First-principles data

Task: estimate the HSE result for a vacancy on the Al sublattice next to S replacing N in aluminium nitride (AlN) (charge +1, spin 3/2, about Cs symmetry, nucleus: Al with 4 N at 1.88 to 1.90 Å, 1.88 Å from the atom with the most spin) (remark: the ground state is unsure).
Answer: quadrupole coupling eQVzz/h of ²⁷Al 3.54 MHz, field-gradient asymmetry η 0.09, net spin on the atom (in its Voronoi cell) -0.004 electrons, net s spin on the atom (in its PAW sphere) -0.003 electrons, net p spin on the atom (in its PAW sphere) -0.006 electrons and net d spin on the atom (in its PAW sphere) 0.003 electrons

Task: estimate the r2SCAN on HSE06 geometries result for Hf on Al's site next to Si on Al's site in alpha-Al2O3 in R-3c (charge +1, spin 1/2, about C3 symmetry, nucleus: Al with 6 O at 1.81 to 2.01 Å, 3.8 Å from the atom with the most spin, mean of 3 alike) (remark: this charge is never the stable one; the sign means little, as η is near 1).
Answer: quadrupole coupling eQVzz/h of ²⁷Al -3.94 MHz